{"formula": "Ba2BiPZn", "sg": "P21/m, #11", "case": "T = 300 K", "xc": "r2SCAN+rVV10", "cubic anharmonic force as a percentage of the harmonic force at classical thermal displacements": 22, "100 × τ_4ph⁻¹/τ_total⁻¹ for heat-carrying modes": 11, "percentage contribution of tunneling to thermal conductivity": 4}
{"formula": "calcium peroxide (CaO2)", "sg": "Pna21, #33", "xc": "r2SCAN meta-GGA", "remark": "signs depend on the cell's orientation", "electro-optic tensor element r33 [pm/V]": -2.74, "electro-optic tensor element r23 [pm/V]": -1.18, "electro-optic tensor element r13 [pm/V]": -1.06, "electro-optic tensor element r42 [pm/V]": -0.40, "electro-optic tensor element r51 [pm/V]": -0.32}
{"formula": "CaRu2P2", "sg": "I4/mmm", "xc": "r2SCAN meta-GGA", "a-axis plasma energy [eV]": 3.9, "plasma frequency ωp along c [eV]": 4.8}
{"formula": "double perovskite LiO6OsSm2", "xc": "r2SCAN and HSE06", "largest ωLO among the polar modes [1/cm]": 701}
{"formula": "zinc hypophosphite (Zn(H2PO2)2)", "sg": "Pmma, #51", "xc": "r2SCAN+rVV10 and r2SCAN", "band center of the strongest IR absorption [1/cm]": 1115, "intensity of the strongest IR band [km/mol]": 923, "total infrared intensity [km/mol]": 4426, "largest ωLO among the polar modes [1/cm]": 2459}
{"formula": "BaYAgTe3", "sg": "Cmcm", "case": "electrons", "xc": "HSE06 with spin–orbit coupling", "maximum S²σ/τ at 300 K [×10¹⁰ W/(m K² s)]": 3.8, "maximum S²σ/τ at 600 K [×10¹⁰ W/(m K² s)]": 11, "maximum S²σ/τ at 900 K [×10¹⁰ W/(m K² s)]": 19}
{"formula": "BaO6TaV", "sg": "P3, #143", "xc": "r2SCAN meta-GGA", "remark": "signs depend on the cell's orientation", "electro-optic tensor element r51 [pm/V]": 4.24, "electro-optic tensor element r22 [pm/V]": 2.99, "electro-optic tensor element r11 [pm/V]": -2.98, "electro-optic tensor element r13 [pm/V]": 1.89, "electro-optic tensor element r33 [pm/V]": 0.67, "electro-optic tensor element r41 [pm/V]": -0.03}
{"formula": "Bi3FSr5", "sg": "I4/mcm, #140", "xc": "r2SCAN+rVV10", "highest phonon frequency ω_max [1/cm]": 283, "highest Γ-point LO phonon wavenumber [1/cm]": 281, "DOS-weighted average phonon frequency ωav [1/cm]": 105, "Debye temperature from the mean lattice vibrational frequency [K]": 201, "largest gap in the phonon spectrum [1/cm]": 49, "vibrational zero-point energy [meV atom⁻¹]": 19.5}
{"formula": "silver cobalt oxide (AgCoO2)", "sg": "P63/mmc, #194", "xc": "r2SCAN+U", "u_rms of Ag along c at 298 K [Å]": 0.065, "root-mean-square displacement of silver perpendicular to the c axis at 298 K [Å]": 0.080, "u_rms of Co along c at 298 K [Å]": 0.058, "root-mean-square displacement of cobalt perpendicular to the c axis at 298 K [Å]": 0.052, "u_rms of O along c at 298 K [Å]": 0.066, "root-mean-square displacement of oxygen perpendicular to the c axis at 298 K [Å]": 0.066}
{"formula": "Ca4NSbTe", "sg": "Cmcm, #63", "case": "T = 300 K", "xc": "r2SCAN+rVV10", "lattice heat conductivity [W/m-K]": 4.1, "lattice contribution to thermal conductivity in the isotopically pure limit [W/m-K]": 4.1, "lattice thermal conductivity at a grain size of 100 nm [W/m-K]": 2.6, "phonon thermal diffusivity Dph [mm²/s]": 2.8, "CV [MJ/(m³ K)]": 1.48, "heat-capacity-weighted anharmonic linewidth-to-frequency ratio in percent": 1.9}
{"formula": "Ga4MnSe8Zn", "sg": "C2, #5", "case": "T = 300 K", "xc": "r2SCAN+rVV10", "lattice heat conductivity [W/m-K]": 6.2, "lattice contribution to thermal conductivity in the isotopically pure limit [W/m-K]": 6.4, "lattice thermal conductivity at a grain size of 100 nm [W/m-K]": 3.2, "phonon thermal diffusivity Dph [mm²/s]": 3.8, "CV [MJ/(m³ K)]": 1.62, "heat-capacity-weighted anharmonic linewidth-to-frequency ratio in percent": 0.80}
{"formula": "O6PdSr4", "sg": "R-3c, #167", "xc": "r2SCAN meta-GGA", "average phonon frequency of the Sr atoms [1/cm]": 146, "average phonon frequency of the Pd atoms [1/cm]": 253, "average phonon frequency of the O atoms [1/cm]": 373}
{"formula": "AsBa2MgSb", "sg": "Cmc21, #36", "xc": "r2SCAN+rVV10 and r2SCAN", "average ħω_LO [meV]": 20}
{"formula": "CaYO2(O2)", "sg": "Cm", "xc": "r2SCAN and HSE06", "max. thickness-shear k² [%]": 1.2, "maximum effective transverse piezoelectric stress constant of a clamped thin film [C/m²]": 0.39, "highest figure of merit for piezoelectric energy harvesting [GPa]": 1.7}
{"formula": "Heusler Ni2MnGe", "sg": "Fm-3m", "xc": "r2SCAN meta-GGA", "frequency of the most intense Raman mode [1/cm]": 148}
{"formula": "As7BiGa8", "sg": "F-43m, #216", "xc": "r2SCAN meta-GGA", "mean CLTE (100 K) [ppm/°C]": 3.5, "mean CLTE (200 K) [ppm/°C]": 6.3, "mean CLTE (300 K) [ppm/°C]": 7.1, "mean CLTE (400 K) [ppm/°C]": 7.4, "mean CLTE (500 K) [ppm/°C]": 7.6, "mean CLTE (700 K) [ppm/°C]": 7.7}